Simulation summary

r²SCAN+rVV10 run on Sr2MnHfSe5 in Cmc21 finished: average self-force constant of Sr = 69 N/m, average self-force constant of Mn = 114 N/m, average self-force constant of Hf = 131 N/m, average self-force constant of Se = 102 N/m
r²SCAN+rVV10 run on C10H6CaN4O4 in I41/amd finished: average self-force constant of Ca = 132 N/m, average self-force constant of C = 824 N/m, average self-force constant of O = 423 N/m, average self-force constant of N = 614 N/m, average self-force constant of H = 231 N/m
r²SCAN run on LaY7O12 in I212121 finished: average self-force constant of La = 243 N/m, average self-force constant of Y = 240 N/m, average self-force constant of O = 156 N/m
r²SCAN+U run on Zn2FeAl3O8 in R-3m finished: average self-force constant of Zn = 186 N/m, average self-force constant of Fe = 304 N/m, average self-force constant of Al = 314 N/m, average self-force constant of O = 259 N/m
r²SCAN+rVV10 run on AgBi2Se3Cl in P21/m finished: average self-force constant of Ag = 30 N/m, average self-force constant of Bi = 90 N/m, average self-force constant of Se = 87 N/m, average self-force constant of Cl = 35 N/m
r²SCAN run on Nb5Si3 (pentaniobium trisilicide) in I4/mcm finished: average self-force constant of Nb = 211 N/m, average self-force constant of Si = 182 N/m
r²SCAN+rVV10 run on ZnIn2TeS3 in P2/m finished: average self-force constant of Zn = 99 N/m, average self-force constant of In = 132 N/m, average self-force constant of Te = 123 N/m, average self-force constant of S = 122 N/m
r²SCAN run on B19 MoIr in Pmma finished: average self-force constant of Mo = 210 N/m, average self-force constant of Ir = 251 N/m
r²SCAN+rVV10 run on Rb2PbTh2Te6 in C2/m finished: average self-force constant of Rb = 27 N/m, average self-force constant of Pb = 45 N/m, average self-force constant of Th = 137 N/m, average self-force constant of Te = 70 N/m
r²SCAN run on clinoenstatite-type magnesium metagermanate finished: average self-force constant of Mg = 168 N/m, average self-force constant of Ge = 584 N/m, average self-force constant of O = 274 N/m
r²SCAN run on Ca4TaN4 in P-1 finished: average self-force constant of Ca = 116 N/m, average self-force constant of Ta = 580 N/m, average self-force constant of N = 184 N/m
r²SCAN run on SrZrTeO6 in P-31c finished: average self-force constant of Sr = 93 N/m, average self-force constant of Zr = 368 N/m, average self-force constant of Te = 750 N/m, average self-force constant of O = 220 N/m
r²SCAN run on AgAuF6 in R-3 finished: average self-force constant of Ag = 131 N/m, average self-force constant of Au = 791 N/m, average self-force constant of F = 114 N/m
r²SCAN+U run on Ni3Mo2O8(TeO3) in C2/m finished: average self-force constant of Ni = 195 N/m, average self-force constant of Mo = 786 N/m, average self-force constant of Te = 484 N/m, average self-force constant of O = 248 N/m
r²SCAN run on CaInF5 in C2/c finished: average self-force constant of Ca = 137 N/m, average self-force constant of In = 371 N/m, average self-force constant of F = 109 N/m
r²SCAN+U run on Zn2MnO3 in Cc finished: average self-force constant of Zn = 171 N/m, average self-force constant of Mn = 166 N/m, average self-force constant of O = 192 N/m